[r2SCAN on HSE06 geometries] hexagonal La2O3 (P-3m1), Al on La's site next to Zr on La's site, charge 0, spin 1/2, about Cs symmetry, nucleus: La with 7 O at 2.40 to 2.65 Å, 4.01 Å from the atom with the most spin, mean of 2 alike (remark: hardly checked against measurements for such a metal; this charge is never the stable one; the isotropic part lacks core polarization): isotropic HFCC for lanthanum-139 = 18.7 MHz, ¹³⁹La dipolar hyperfine term A_dip (A∥ = A_iso + 2A_dip) = 0.79 MHz